Simulation summary

Q: What does r2SCAN+rVV10 give for tetragonal ordered Si$_{0.5}$Sn$_{0.5}$ (space group No. 119) (remark: doubtful: it includes the strain energy of another functional's geometry)?
A: The enthalpy of formation is 0.42 eV/atom.